DFT results

compound	space group	system	theory	result
tetragonal Nb8Rh	I4/mmm, no. 139	neutral interstitial C atom, cell size N_atoms = 27	DFT (PBEsol)	density of states within about 0.4 eV of the Fermi level 0.801 states/eV per atom
Rh2Co12NiPt	I4/mmm	-	DFT (PBEsol)	volume 11 Å³/atom